Calculated properties

| Formula | Symmetry | System | Method | Result |
|---|---|---|---|---|
| SnSi7 | Cm | +0.8% biaxial strain in the (001) plane | DFT (PBEsol) | strain energy 1.425 meV per atom; mean in-plane stress σ∥ (positive = tensile) 1.311 GPa |
| Ca2SSe | R-3m | +0.75% biaxial strain in the (0001) plane | rSCAN | strain energy 0.842 meV per atom; mean in-plane stress σ∥ (positive = tensile) 0.804 GPa |
| pyrochlore scandium pyrosilicate | - | ε_biax = -3% in the (111) plane, all other strains zero | DFT (PBEsol) | strain energy 33.82 meV per atom; mean in-plane stress σ∥ (positive = tensile) -21.41 GPa |
| AsGaIn5PSb4 | Cm | [100] axis strained uniaxially by +1% | BEEF-vdW | strain energy 0.422 meV per atom; uniaxial stress (tension positive) 0.425 GPa |